DFT results

formula; space group; measured; theory; result
ScVIr2Sb2; No. 31; -; r²SCAN; "mean Bader atomic volume of scandium 10.8 Å³; mean Bader atomic volume of vanadium 11.1 Å³; mean Bader atomic volume of iridium 24.6 Å³; mean Bader atomic volume of antimony 23.1 Å³"
C32H36Al2Cl2CrN2S2; No. 2; -; r2SCAN+rVV10; "density of states effective mass for electrons 7.7 m_0; NC (300 K) 5.4e+20 cm⁻³; energy distance to the next-lowest conduction band with the same spin orientation 0.81 eV; exchange splitting between the conduction band minima of the two spin channels 0.73 eV; effective mass of holes 12 m_0; valence-band density-of-states effective mass 6.4 m_0"
CaSc3(BO3)4; No. 155; -; r²SCAN; Fermi-level density of states 0.35 per eV per atom
C12H23NO6; P1; -; r2SCAN+rVV10; "elastic stiffness C44 4.6 GPa; elastic stiffness C55 6.3 GPa; elastic stiffness C66 8.5 GPa; elastic stiffness C14 1.2 GPa; elastic stiffness C15 -0.1 GPa; elastic stiffness C16 -1.7 GPa"
PbMgNpO6; No. 163; -; r²SCAN; electron effective mass m* 2.70 m_0
Na2LiRhH4; No. 63; -; r²SCAN; formation energy per atom -0.37 eV per atom
K2HgHCl5; No. 36; -; r2SCAN+rVV10; "number of 3p electrons per potassium atom in filled states 6.0; occupied K 3p band centre relative to the VBM -11.58 eV; number of 5d electrons per mercury atom in filled states 9.9; occupied Hg 5d band centre relative to the VBM -5.01 eV; number of 1s electrons per hydrogen atom in filled states 0.5; occupied H 1s band centre relative to the VBM -5.57 eV"
C18H38Cl4CrO4Zn2; No. 2; -; r2SCAN+rVV10 shifted to the HSE06 gap; "direct optical absorption onset E_onset at 1 μm⁻¹ 6.27 eV; theoretical absorption edge offset above Eg 2.63 eV; direct optical absorption onset E_onset at 10 μm⁻¹ 7.64 eV; α_direct at λ = 589 nm 0.00 per μm; ideal solar cell efficiency for a 0.5 μm thick absorber with direct absorption only 0.0 %"
Cu2HgSiS4; No. 121; Cu2HgSiS4 (wurtz-stannite, Pmn21): density 5.218 g/cm³ (300 K, X-ray); r²SCAN; "shear modulus 30.4 GPa; elastic modulus 81.1 GPa; Poisson's ratio 0.33; density 5.23 g/cm^3; bulk modulus 80.6 GPa; universal anisotropy factor AU 0.81"
RbTl2BSe3; No. 11; -; r2SCAN+rVV10; "electron m* (∥ b) 0.27 m_0; electron mass 11° off the [101] direction 1.0 m_0; electron mass 23° off the [10−1] direction 1.8 m_0"
Ra2BiO4; No. 139; -; r²SCAN; "minimum bismuth–oxygen bond distance d_min 2.20 Å; minimum radium–oxygen bond distance d_min 2.67 Å"
C14H12F2N4S2; No. 2; -; r2SCAN+rVV10; electron effective mass m* 4.60 m_0
LiY5Se8; No. 216; -; r2SCAN+rVV10; "minimum lithium–selenium bond distance d_min 2.63 Å; minimum yttrium–selenium bond distance d_min 2.72 Å"
Cs2SnIBr5; No. 107; -; r2SCAN+rVV10; formation energy per atom -1.39 eV per atom
IrBrF2; No. 12; -; r2SCAN+rVV10; "electron mass 4° off the [101] direction 1.1 m_0; electron m* (∥ b) 1.2 m_0; conduction-band effective mass along the [10−1] axis 2.2 m_0"
SrLaCuGaO5; No. 8; -; r²SCAN; "Néel temperature 242 K; T_ord (mean field) 449 K; asymptotic Curie temperature -251 K; energy width of the spin-wave spectrum 494 meV; maximum spin-wave velocity 170 km/s; minimum spin-wave velocity 16 km/s"